Sc4TeS2 [R-3m, no. 166]; r2SCAN+rVV10; incompressibility: 79 GPa
GaMn2TiC2 [P63/mmc, no. 194]; r2SCAN meta-GGA; maximum atomic magnetic moment μ_max: 2.28 Bohr magnetons; saturation magnetic polarisation Js: 0.00 T; unsigned degree of spin polarisation at EF: 0.00 %; energy change from FM to the most stable non-FM ordering: -35 meV per magnetic atom
Zn4Ba3 [Cmcm, no. 63]; r2SCAN meta-GGA; incompressibility: 21 GPa
In3Pd12Pa [P4/mmm, no. 123]; r2SCAN meta-GGA; V/N: 16.4 Å^3/atom
AlZr3N [Cmcm, no. 63]; r2SCAN meta-GGA; r2SCAN plasma frequency: 3.73 eV; electrical resistivity of a square nanowire 8 nm wide at 300 K (r2SCAN): 21.6 micro-ohm cm; electron-phonon resistivity at 77 K in the Ziman approximation: 3.80 micro-ohm cm; r2SCAN Drude scattering time τ at 300 K: 11.1 fs; temperature coefficient of resistivity (TCR) due to electron-phonon scattering at 300 K, calculated with r2SCAN: 0.389 % per K; resistivity ratio of the least conductive to the most conductive direction at the r2SCAN level: 7.54
Al2GaMn [I4/mmm, no. 139]; r2SCAN meta-GGA; ΔHf: -0.18 eV atom⁻¹
SnPd5Mg2(1 0 0) slab [Pbam, no. 55]; r2SCAN meta-GGA; work function: 4.22 eV
Nb4TaSb2 [I4/mmm, no. 139]; r2SCAN+rVV10; current spin polarization (I_maj − I_min)/(I_maj + I_min): 0.00 %; square root of the Fermi-surface average of v_F²: 4.63 10⁵ m/s; minimum plasma energy ħω_p over all directions: 2.96 eV; bulk resistivity times mean free path, ρ0λ: 11.8 10⁻¹⁶ Ω m²; ρλ along the best axis: 9.2 10⁻¹⁶ Ω m²; product of bulk resistivity and mean free path along the least favourable axis: 28.1 10⁻¹⁶ Ω m²
Sb2SiTe4 [R-3m, no. 166]; HSE06+D3; ΔHf: -0.03 eV atom⁻¹
Mg3CdSe4 [Pmn21]; r2SCAN meta-GGA; magnetic moment: 0.00 Bohr magnetons per atom
CaRu2SiC [Cmcm]; r2SCAN meta-GGA; magnetic moment: 0.00 Bohr magnetons per atom
CdAg6Li [C2/m, no. 12]; r2SCAN, with independent particles; extinction coefficient k of the film at 193 nm: 1.22; optical constant n of the film at a wavelength of 193 nm: 0.91; thickness for OD 3 at 193 nm: 92 nm